Cu2Ga2TeS3 [C2] was studied in r²SCAN, where its strongest infrared line equals 336 cm-1, its strongest infrared line's intensity equals 429 km/mol, its total infrared intensity equals 1898 km/mol and its highest polar longitudinal frequency equals 363 cm-1. Within r²SCAN+rVV10, K2PdBrCl3 [Amm2] (for T = 300 K) is found to have a median free path (heat carriers) of 10 nm, a median speed (heat carriers) of 1.7 km/s and a median lifetime (heat carriers) of 5.6 ps.